Computed values

CsVS₂O₈ (space group P-3, #147), neutral Csᵢ, supercell of 36 atoms | r2SCAN meta-GGA | net spin magnetization integrated over the cell: 7 μ_B | largest local spin magnetic moment μ_spin: 2.138 μ_B
CdAt₃ (space group C2, #5), neutral Va_At (site 2 of 4), supercell of 32 atoms | DFT-LDA | net spin magnetization integrated over the cell: 0.959 μ_B | largest local spin magnetic moment μ_spin: 0.225 μ_B
lead borophosphate (PbBPO₅) (space group P3₁21, #152), neutral Liᵢ, supercell of 24 atoms | r2SCAN meta-GGA | net spin magnetization integrated over the cell: 1 μ_B | largest local spin magnetic moment μ_spin: 0.108 μ_B
B-vanadia, Rh_V, on 1 of 8 sublattice sites | r2SCAN meta-GGA | net spin magnetization integrated over the cell: 2 μ_B | largest local spin magnetic moment μ_spin: 0.771 μ_B
palmierite-type Ba₃Nb₂O₈, Lu_Ba (6-fold site), on 1 of 12 sublattice sites | DFT (PBEsol) (remark: doubtful) | net spin magnetization integrated over the cell: 0.417 μ_B | largest local spin magnetic moment μ_spin: 0.015 μ_B
Lu2TaNbO8 (space group P2), Zr substituting for Lu (site 2 of 2), 1 in 4 | r2SCAN+rVV10 | net spin magnetization integrated over the cell: 1 μ_B | largest local spin magnetic moment μ_spin: 0.201 μ_B
Ga₄Al₃P₂As₅ (space group Cm, #8), neutral Va_As (site 5 of 5), supercell of 42 atoms | r2SCAN+D3(BJ)-ATM | net spin magnetization integrated over the cell: 1 μ_B | largest local spin magnetic moment μ_spin: 0.139 μ_B
InGa₄NAs₄ (space group Cm, #8), neutral Va_Ga (site 3 of 4), supercell of 30 atoms | r2SCAN meta-GGA (remark: doubtful: the moment doesn't fit the electron count, so bands are partly filled on this k-mesh) | net spin magnetization integrated over the cell: 0.736 μ_B | largest local spin magnetic moment μ_spin: 0.092 μ_B